GaSc [Pnma, #62] by PBEsol → ΔEf -0.64 eV per atom
VSc₂AsO₈ [I-4, #82] by PBEsol → ΔEf -2.65 eV per atom
Sb₄O₂S₂TeSe [P-1, #2], P-1 ordering, 100% unlike pairs by r2SCAN+D3(BJ) → ΔEf -0.67 eV per atom
PdPtB [Fdd2] by r2SCAN+rVV10 (remark: doubtful: it includes the strain energy of another functional's geometry) → ΔEf -0.30 eV per atom